{"formula": "B4P3As", "sg": "P3m1, #156", "case": "+3.6% shear strain between [11-20] and [1-100]", "xc": "DFT-PBEsol", "energy relative to the unstrained cell [meV/atom]": 7.977, "shear stress [GPa]": 5.888}
{"formula": "Hf3Se2Te4", "sg": "P-3m1, #164", "xc": "rVV10", "calculated band gap [eV]": 0.00}